clean Ge(100)-p(2×2) surface with asymmetric dimers, Ti atom (in Cl3Ti; bonded to 3 Cl, and to 2 Ge of the surface) of the adsorbed product of the step TiCl4 → TiCl3* + Cl*, at a coverage of 0.78/nm² / r2SCAN+rVV10 (remark: the product may have lower forms) / length of the shortest titanium–chlorine bond: 2.17 angstrom / max. Ti-Cl bond distance: 2.36 angstrom / closest Ti–Ge contact distance to the surface: 2.50 angstrom / longest adsorbate–surface Ti–Ge bond: 3.00 angstrom / height along the surface normal, measured from the adsorbate-free slab's topmost heavy atom: 1.2 angstrom